Simulation summary

bare RuAl(110), surface Ru atom (bonded to H, 6 Al and 4 Ru, and to C of the adsorbate; 0.1 Å above the adsorbate-free surface's top heavy atom; one of 2 alike) beside reacted Ru(EtCp)2 (split into C14H17Ru (on Al and Ru) and H (on Ru)), coverage 1.00 per nm² by PBEsol ΔSCF on r2SCAN+rVV10 geometries (remark: its lab check passed, but had no case like this; its calibration, in a metal, may not carry over; other products may be lower) → Ru 3d5/2 core-level binding energy (CLBE, Fermi-level reference, aligned to one measured peak) 278.88 eV
bare Ru(0001), surface Ru atom (bonded to 9 Ru, and to C of the adsorbate; 0.1 Å above the adsorbate-free surface's top heavy atom) beside the adsorbed product of the step Ni(CO)4 → Ni(CO)3* + CO*, coverage 0.99 per nm² by PBEsol ΔSCF on r2SCAN+rVV10 geometries (remark: its lab check passed, but had no case like this; the product may have lower forms) → Ru 3d5/2 core-level binding energy (CLBE, Fermi-level reference, aligned to one measured peak) 279.90 eV, Ru 3d5/2 CLS relative to the substrate component -0.10 eV
hydroxylated α-Al2O3(0001) slab carrying 15.3 bridging OH groups per square nanometer of surface, Ru atom (in C8H10O2Ru; bonded to 6 C, and to O of the surface) of the adsorbed product of the step Ru(dmbd)(CO)3 → Ru(dmbd)(CO)2* + CO (dmbd = 2,3-dimethylbutadiene), surface coverage 0.73 nm⁻² by HSE06 ΔSCF on r2SCAN+rVV10 geometries (remark: its lab check passed, but had no case like this; its calibration, in a metal, may not carry over; the product may have lower forms; less sure for a transition metal in a compound) → Ru 3d5/2 core-level binding energy (CLBE, from the surface's pre-adsorption vacuum level, aligned to one measured peak) 285.72 eV